Within PBEsol, Ga2B5N6P (R3m, no. 160) is found to have a calculated band-gap energy of 0.00 eV.

Within HSE06, In2Al2P3As (Cmm2) is found to have a calculated band-gap energy of 1.94 eV.

Nb3Ta2Mo4 (P-3m1, no. 164) was studied in HSE06, where its calculated band-gap energy equals 0.00 eV.

Within HSE06, InGeGaTe3 (I4mm, no. 107) (under biaxial strain of +1% in the (100) plane) is found to have a calculated band-gap energy of 0.00 eV.